the gas-phase reaction Al(CH3CH(CH3)O)I2 → AlHI2 + CH3C(CH3)O / transition-state theory on PBE0-D3(BJ) with Lindemann falloff (remark: the same calculation in ωB97M-V missed its lab check on main-group rates; the saddle lies below the separated products) / base-10 logarithm of the reaction rate constant in s⁻¹ at 300 °C in N2 at 100 Pa 2.0
a-Al2O3 with 7.2 surface OH sites per nm², band of the bend of OH bonded to Al (one mode per cell) at the reacting site before the step O-H* + SiMe3(NMe2) → O-SiMe3* + HNMe2, in-plane cell area of 1.1 nm² / r2SCAN+rVV10 (remark: one small patch, and a learned potential made the glass) / relative contribution of the named vibration to the band 73 %